Within DFT-r2SCAN, a neutral Ba vacancy in Ba2Au3 in R-3m (35-atom cell) is found to have a mean radial shift ⟨Δr⟩ of the defect's first neighbours (negative if inward) of 0.041 angstrom and a maximum host-atom displacement of 0.121 angstrom.
Within DFT-PBEsol, the (101) surface plane of PtIn4 in P4/nbm, No. 125 (film 8.5 angstroms in thickness) is found to have a specific surface energy of 0.75 J/m^2.
An As_S center (site 1 of 2) in SrGa2S4 (strontium thiogallate) in Cccm, No. 66 (substituted fraction x = 1/32) was studied in DFT-HSE06, where its a-axis length equals 6.051 angstrom, its cell length b equals 10.52 angstrom, its unit-cell parameter c equals 10.61 angstrom, its mean dopant–neighbour distance over the 2 closest atoms equals 2.433 angstrom and its relative change in mean atomic volume equals 0.484 %.
Within rev-vdW-DF2, a Zr_Hf^0 center (site 1 of 2) in Hf2ZrTaS8 in P2/m, No. 10 (24-atom host supercell, chemical potentials taken from the elemental phases) (remark: doubtful: it includes the strain energy of another functional's geometry) is found to have a formation enthalpy of 0.22 eV.
Within rev-vdW-DF2, the (11-20) surface of Y2GaTe in R-3m (10.1 Å film) is found to have a calculated band gap of 0.00 eV.
Within DFT-HSE06, a V_Zr^0 center in Zr2AuAg in P4/mmm, No. 123 (32-atom host supercell, chemical potentials taken from the elemental phases) (remark: doubtful: it includes the strain energy of another functional's geometry) is found to have a formation enthalpy of 1.65 eV.
CaZnCdTeO6 in R3 was studied in DFT-PBEsol, where its direction-averaged hole mass m_h (harmonic mean) equals 2.804 m₀, its G_H equals 54.64 GPa, its VRH-averaged elastic modulus E equals 144.4 GPa, its c11 equals 232.2 GPa, its c12 equals 122.1 GPa and its c13 equals 88.52 GPa.
Within mBEEF, a neutral Ta interstitial in Ta2Mo2Se5Te3 in P3m1 (36-atom cell) (remark: doubtful: the cells may differ in a second way, such as a distortion that only some of them made, so their differences needn't come from the stated change) is found to have a density of states N(E) averaged over approximately E_F ± 0.4 eV of 0.365 states/eV per atom, a total magnetization of the cell of 0.002 Bohr magnetons and a highest spin moment of any atom of 0.001 Bohr magnetons.
Fe3RuGa2 in P1, No. 1 was studied in DFT-r2SCAN, where its ρ_calc equals 8.683 g/cm^3, its avg. NN distance r_NN equals 2.522 angstrom, its a-axis length equals 5.150 angstrom, its cell length b equals 5.160 angstrom, its unit-cell parameter c equals 6.296 angstrom and its avg. distance from Fe to its 10 NNs equals 2.599 angstrom.
K3Rb2AuO2Te in P-4m2 was studied in DFT-PBEsol, where its G_H equals 10.83 GPa, its VRH-averaged elastic modulus E equals 28.14 GPa, its highest Gamma-point phonon wavenumber of the calculated cell equals 589.4 cm⁻¹, its mixing enthalpy with respect to P4/mmm K5AuO2Te and P4/mmm Rb5AuO2Te equals 8.723 meV per atom, its isotropic Poisson ratio (VRH) equals 0.299 and its longitudinal sound velocity v_l (polycrystalline) equals 3.129 km s⁻¹.
Within DFT-PBEsol, a Ga_i^0 center in LaIr2GaGe in P4/nmm, No. 129 (30-atom supercell) is found to have a density of states N(E) averaged over approximately E_F ± 0.4 eV of 0.453 states/eV per atom.
Within rVV10, Ti2ZrMoS8 in C2/m, No. 12 is found to have a density of states N(E) averaged over approximately E_F ± 0.4 eV of 0.425 states/eV per atom, a spin polarization P close to the Fermi level of 31.62 % and a highest spin moment of any atom of 1.051 Bohr magnetons.
Ru3Co4Rh in Pmm2 was studied in DFT-r2SCAN, where its total magnetic moment per atom equals 0.98 Bohr magnetons per atom.
Within BEEF-vdW, Co2Ni3Cu2 in I4mm, No. 107 is found to have a density of states N(E) averaged over approximately E_F ± 0.4 eV of 0.976 states/eV per atom, a spin polarization P close to the Fermi level of -63.68 % and a highest spin moment of any atom of 1.708 Bohr magnetons.
Within BEEF-vdW, a Bi_Hg center in HgZn2S3 in P21, No. 4 (substituted fraction x = 1/4) is found to have a calculated max. energy gap near E_F of 1.318 eV and a calculated HOMO-LUMO energy gap ΔE_HL of 0.000 eV.
Within DFT-r2SCAN, the (101) surface plane of HfO2 (hafnium oxide) in P42/nmc, No. 137 (film 8.8 angstroms in thickness) is found to have an ionization energy of 7.06 eV.
A sheet of Ca2CdI6 in C2/m (3 layers) was studied in HSE06+D3, where its electron affinity χ equals 3.61 eV.
Within HSE12, a P_C center in V4SnC2Se in P-6m2, No. 187 (substituted fraction x = 1/8) is found to have a density of states N(E) averaged over approximately E_F ± 0.4 eV of 0.288 states/eV per atom.
Within DFT-HSE06, Br substituting for F (next to 2 Cu) in CuHgF5 in P-1 (1 in 20) is found to have a calculated HOMO-LUMO energy gap ΔE_HL of 1.981 eV, a total magnetization of the cell of 0.000 Bohr magnetons and a highest spin moment of any atom of 1.277 Bohr magnetons.
The (110) surface plane of Hf5Mn4Ga in P4/mmm, No. 123 (film 6.7 angstroms in thickness) was studied in DFT-PBEsol, where its density of states N(E) averaged over approximately E_F ± 0.2 eV equals 1.091 states/eV per atom, its spin polarization P close to the Fermi level equals -47.48 % and its highest spin moment of any atom equals 2.388 Bohr magnetons.
Within mBEEF, MnSe (manganese selenide) in I-4m2, No. 119 is found to have a highest spin moment of any atom of 4.392 Bohr magnetons.
YMoO3 in Pnma, No. 62 was studied in DFT (LDA) (remark: not the ground state), where its total magnetic moment per atom equals 0.17 Bohr magnetons per atom.
Within SG4, a Sn_Ga center (next to 1 P and 3 Sb) in Ga8P3As2Sb3 in P3m1, No. 156 (substituted fraction x = 1/24) (remark: doubtful: it includes the strain energy of another functional's geometry) is found to have a substitutional energy of 1.14 eV.
The (100) surface plane of Mg4Rh3Cu in I4/mmm, No. 139 (film 4.4 angstroms in thickness) was studied in SevenNet-0 (machine-learned potential), where its specific surface energy equals 1.32 J/m^2.